First-principles data

DFT-PBEsol gives a neutral S vacancy in SnSTe (I41md) (24-atom cell) (remark: doubtful: the cells may differ in a second way, such as a distortion that only some of them made, so their differences needn't come from the stated change) a density of states within about 0.4 eV of the Fermi level of 0.361 states/eV per atom. PBEsol+DMFT gives VWB2 (#38) a largest lasting moment of a d shell in the paramagnet of 0.123 μB, a largest instantaneous moment of a d shell of 1.752 μB and a mass enhancement of the quasiparticles of 1.121. DFT-PBEsol gives CdHg6Te7 (#160) a lattice constant a of 4.606 Å and a lattice constant c of 78.77 Å. PET-OMat-S (machine-learned potential) gives zirconium substituting for yttrium (Zr_Y) (site 2 of 2) in LaY4Cu5 (#123) (substituted fraction x = 1/16) a substitution energy of 0.52 eV. PBEsol+DMFT gives Heusler ScPd2Ga a largest lasting moment of a d shell in the paramagnet of 0.016 μB, a largest instantaneous moment of a d shell of 0.749 μB and a mass enhancement of the quasiparticles of 1.012. LDA (VWN) gives Sr2SeBr2 (#166) a mean electron effective mass of 0.70 electron masses. DFT-PBEsol predicts that rhodium substituting for titanium (Rh_Ti) in TiAu2 (#139) (substituted fraction x = 1/9) has a lattice constant a of 3.405 Å, a lattice constant c of 8.481 Å, a mean distance from the doped site to its 10 nearest neighbours of 2.826 Å and a change in volume per atom of -0.340 %. DFT-HSE06 predicts that neutral interstitial strontium (Sr_i) in Sr2MgAu3Al4 (#115) (30-atom host supercell, chemical potentials taken from the elemental phases) (remark: doubtful: it includes the strain energy of another functional's geometry) has a formation energy of 2.80 eV. HSE12s gives a neutral vacant oxygen site (Va_O) (site 1 of 2) in La2IrRhP2O2 (#115) (32-atom supercell) a density of states within about 0.4 eV of the Fermi level of 0.376 states/eV per atom. DFT-r2SCAN gives Mo6CoRh (#200) a bulk modulus of 268 GPa. DFT-r2SCAN predicts that neutral interstitial indium (In_i) in ordered Hf4.5Ti0.5In (#123) (24-atom supercell) has a density of states within about 0.4 eV of the Fermi level of 0.844 states/eV per atom. DFT-r2SCAN gives Co8Ga7Ni (#227) (dopants far apart) a shortest distance between the two Ni atoms of 4.919 Å. DFT-HSE06 gives ScPt2Ge (#63) a formation energy of -1.17 eV per atom. DFT-r2SCAN predicts that a (100)-oriented surface of TaPt2Ni (#59) (8.8 Å thin film) has a surface energy of 2.21 J/m². DFT-r2SCAN predicts that Ta2Mo3Fe (#166) has a net magnetic moment of 0.55 μB per atom. DFT-HSE06 gives a neutral Si vacancy (next to 3 Mo, 5 Si and 2 Ta) in Ta2MoGe2Si4 (C2) (27-atom cell) a density of states within about 0.4 eV of the Fermi level of 0.262 states/eV per atom. DFT-r2SCAN gives the (101) surface of Sr3Ti2O6 (I4/mmm) (11.5 Å film) a mean distance to the nearest neighbour of 2.087 Å, a distance between the film's outermost nuclei of 11.05 Å and a shortest distance between two atoms of 1.785 Å. DFT-PBEsol predicts that boron substituting for nitrogen (B_N) (next to 6 Nb) in Nb3MoN4 (#187) (substituted fraction x = 1/16) has a density of states within about 0.4 eV of the Fermi level of 0.347 states/eV per atom. DFT (LDA) gives Rh3Pb (#69) a density of states within about 0.4 eV of the Fermi level of 1.161 states/eV per atom. vdW-DF3-opt1 predicts that a (11-20)-oriented surface of Zr2B (#160) (9.5 Å thin film) (remark: doubtful: the cells may differ in a second way, such as a distortion that only some of them made, so their differences needn't come from the stated change) has a density of states within about 0.2 eV of the Fermi level of 1.000 states/eV per atom. DFT-PBEsol predicts that CsRb3Cd2Pb2 (#6) has an energy of mixing from Cs2CdPb and Rb2CdPb in the Cmcm structure of 1.971 meV/atom. vdW-DF2 gives I substituting for Te (2-fold site) in Al5Sb3Te3 (Pm) (1 in 9) (remark: doubtful: it includes the strain energy of another functional's geometry) a substitution energy of 0.08 eV. GAM predicts that KLiRhF6 (#149) has a largest spin moment on one atom of 0.690 μB. DFT-HSE06 predicts that boron substituting for carbon (B_C) (site 3 of 4) in ZrTi5C6 (#123) (substituted fraction x = 1/24) has a substitution energy of 1.67 eV.